r2SCAN+rVV10 gives the reaction O-H* + Si2H6 → O-SiH3* + SiH4 on amorphous Si2N2O substrate exposing 1.7 NH2, 3.4 OH and 3.4 NH sites per square nanometer (1.18 nm² of surface per supercell) (remark: not checked against measurements; its edge-sharing tetrahedra may be unusually reactive; one patch of a glass that a learned potential made; the slab has a lower form) a ΔEr for forming the adsorbed products from the non-interacting reactants of -1.26 eV, an overall energy change of reaction from isolated reactants to isolated products of -1.03 eV and a gaseous product desorption energy of 0.24 eV. optB88-vdW//rev-vdW-DF2 predicts that splitting of chemisorbed SiH2F2 into adsorbed SiH2F and a fluorine adatom on Si-terminated MoSi2(112) with the tetragonal structure (remark: not checked against measurements) has an energy of reaction with all species adsorbed separately of -0.88 eV.